rhombohedral NPTi2 (11-20) in R-3m, rhombohedral (film 4.8 angstroms in thickness) was studied in DFT (LDA), where its density of states within about 0.2 eV of the Fermi level equals 0.531 states/eV per atom.

Within optB88-vdW, orthorhombic Ir3Li (100) in Imm2, orthorhombic (film 4.0 angstroms in thickness) is found to have a density of states within about 0.2 eV of the Fermi level of 1.279 states/eV per atom.

orthorhombic CoFe2 (010) in Fmmm, orthorhombic (film 9.9 angstroms in thickness) was studied in DFT-PBEsol, where its density of states within about 0.2 eV of the Fermi level equals 0.856 states/eV per atom, its spin polarisation near the Fermi level equals -43.69 % and its largest spin moment on one atom equals 2.687 μB.

rhombohedral MoNaOS (11-20) in R3m, rhombohedral (film 7.6 angstroms in thickness) was studied in DFT-PBEsol, where its density of states within about 0.2 eV of the Fermi level equals 0.366 states/eV per atom.

A 2D sheet of brucite-type CoH2O2 (3-layer stack) was studied in rev-vdW-DF2 (remark: doubtful: the average over energy may be far from the value at the Fermi level itself, and can even change the other way), where its density of states within about 0.2 eV of the Fermi level equals 0.894 states/eV per atom.

trigonal MoTaW (11-20) in P3m1, trigonal (film 4.5 angstroms in thickness) was studied in DFT-PBE, where its density of states within about 0.2 eV of the Fermi level equals 1.221 states/eV per atom.

rhombohedral C2NbTa in R-3m, rhombohedral was studied in DFT-PBE, where its density of states within about 0.2 eV of the Fermi level equals 0.331 states/eV per atom and its mean Fermi velocity equals 7.387 10⁵ m/s.

orthorhombic NiSi (001) in Pnma, orthorhombic (film 11.2 angstroms in thickness) was studied in DFT-r2SCAN, where its density of states within about 0.2 eV of the Fermi level equals 0.346 states/eV per atom.

A thin (110)-oriented layer of AlCuNi (approximately 12 Å thick) was studied in DFT-r2SCAN, where its density of states within about 0.2 eV of the Fermi level equals 0.423 states/eV per atom.

The (110) surface of LiPd2Sb in Fm-3m (4.5 Å film) was studied in DFT-r2SCAN, where its density of states within about 0.2 eV of the Fermi level equals 0.464 states/eV per atom.

MnP-type CoP (001) (film 5.5 angstroms in thickness) was studied in DFT-PBE, where its density of states within about 0.2 eV of the Fermi level equals 0.672 states/eV per atom.

Within vdW-DF-C09, trigonal CNNb2 (11-20) in P3m1, trigonal (film 5.0 angstroms in thickness) is found to have a density of states within about 0.2 eV of the Fermi level of 0.377 states/eV per atom.

Within rev-vdW-DF2, a 2D sheet of rhombohedral MnNiSe2 in R3m, rhombohedral (2-layer stack) is found to have a density of states within about 0.2 eV of the Fermi level of 0.526 states/eV per atom, a spin polarisation near the Fermi level of 47.57 % and a largest spin moment on one atom of 3.186 μB.

The (010) surface of AlBNP in Cm (4.6 Å film) was studied in DFT-PBE, where its density of states within about 0.2 eV of the Fermi level equals 0.303 states/eV per atom.

orthorhombic MoW in Imma, orthorhombic was studied in DFT-PBE, where its density of states within about 0.2 eV of the Fermi level equals 0.514 states/eV per atom and its mean Fermi velocity equals 7.568 10⁵ m/s.

Within DFT (LDA), a 2D sheet of trigonal SSnTe in P3m1, trigonal (2-layer stack) is found to have a density of states within about 0.2 eV of the Fermi level of 0.365 states/eV per atom.

Within DFT (LDA), a thin (001)-oriented layer of MnO (approximately 11 Å thick) (remark: not the ground state) is found to have a density of states within about 0.2 eV of the Fermi level of 0.469 states/eV per atom, a spin polarisation near the Fermi level of 32.28 % and a largest spin moment on one atom of 4.014 μB.

A 2D sheet of monoclinic HfS3TeZr in Cm, monoclinic (3-layer stack) was studied in rVV10, where its density of states within about 0.2 eV of the Fermi level equals 0.118 states/eV per atom.

rhombohedral CNTaTi (11-20) in R3m, rhombohedral (film 7.7 angstroms in thickness) was studied in DFT-PBE (remark: doubtful), where its density of states within about 0.2 eV of the Fermi level equals 0.409 states/eV per atom.

L21 InMnNi2 (110) (film 8.6 angstroms in thickness) was studied in DFT-PBE, where its density of states within about 0.2 eV of the Fermi level equals 0.647 states/eV per atom and its spin polarisation near the Fermi level equals -25.32 %.

Within DFT (LDA), FeSi-type MnSi is found to have a density of states within about 0.2 eV of the Fermi level of 0.681 states/eV per atom, a spin polarisation near the Fermi level of -40.51 % and a largest spin moment on one atom of 1.099 μB. In experiments on MnSi (P213), the ordered moment is 0.4 μB (B20, for Mn, approximate, low-temperature helical phase).

Within RPBE, orthorhombic HfSi2Ti in Pmn21, orthorhombic is found to have a density of states within about 0.2 eV of the Fermi level of 0.265 states/eV per atom.

A 2D sheet of monoclinic CrTe4Ti in C2/m, monoclinic (1 layer thick) was studied in rev-vdW-DF2, where its density of states within about 0.2 eV of the Fermi level equals 0.413 states/eV per atom and its largest spin moment on one atom equals 2.649 μB.

Within DFT-r2SCAN, the (001) surface of CoPdSi2 in P21 (9.2 Å film) is found to have a density of states within about 0.2 eV of the Fermi level of 0.546 states/eV per atom.